monoclinic In2Ti2O7 (C2/m, monoclinic), at a temperature of 300 K
functional: DFT-r2SCAN
lattice thermal conductivity along the a axis within a single 100 nm grain: 4.5 W/m·K
lattice thermal conductivity along the b axis within a single 100 nm grain: 3.7 W/m·K
intragrain lattice thermal conductivity along c for a grain size of 100 nm: 3.9 W/m·K